Calculated properties

Ca2Al2O5 (space group Ima2), wavelength: 193, thickness: 2000, diameter: 80, bias: 5, gap: G0W0, bands: semilocal by a photodiode's simulation (drift-diffusion, with G0W0's gap and AMSET on r2SCAN's bands) → photodiode cut-off frequency 2.39 GHz, QE at 193 nm 0.00 %, η × f_3dB 0.00 GHz, photodiode saturation current density 625.6 A/cm²
ordered MgTe0.5Se0.5 (space group R3m) by a fit to the RPA's screening (on r2SCAN's bands) → range-separation parameter 1.11 Å⁻¹
Cu2ZnGeTeS3 (space group P1), (100) facet by r2SCAN meta-GGA → specific surface energy 0.40 J/m²
MgPd3Sn (space group C2/c), (110) facet by r2SCAN meta-GGA → specific surface energy 1.20 J/m²
Ba2AgScO4 (space group P4/mmm) by r2SCAN, on the structure from r2SCAN → electronic contribution to the dielectric constant (r2SCAN) 4.48
Ba2Mn2Sb2O (space group P63/mmc) by r2SCAN+rVV10 → compression modulus 49 GPa
HfTiN2 (space group P4/mmm) by Meep, on r2SCAN → wire-grid polarisation extinction ratio for 365 nm light 6.4 dB, WGP transmission T (λ = 365 nm) 72 %
chalcopyrite BeGeN2 by r2SCAN+U → net spin moment 0.00 μ_B/atom
Sm2Ti2O7 (space group Fd-3m) by HSE06 hybrid DFT (remark: 4f levels left out) → calculated band gap E_g 4.49 eV; vs expt.: optical gap 3.8 eV (pyrochlore, powder, 298 K, direct, UV-visible absorption Tauc plot)
HgIn2O4 (space group Fd-3m) by HSE06 hybrid DFT → calculated band gap E_g 1.62 eV
CuTaO3 (space group R-3c), temperature: 300 by r2SCAN meta-GGA → phonon thermal conductivity along the c axis at 300 K from r2SCAN Boltzmann transport calculations 4.86 W/m·K
MgZnPtO4 (space group P4122) by DD-r2SCANH with spin-orbit coupling → DD-r²SCANH direct–fundamental gap difference E_g,dir − E_g 0.02 eV